RPBE predicts that interstitial O at the asymmetric 40.5° grain boundary (5 -14 3)/(-5 -13 6) (Σ23) in bcc Mo (site ranked 27 of 86 from the most stable by a learned potential, 0.66 solute atoms per nm²) (remark: not checked against measurements) has a ΔE$_{seg}$ (reference: solute at its most stable site in bulk Mo, negative = favourable) of -1.88 eV.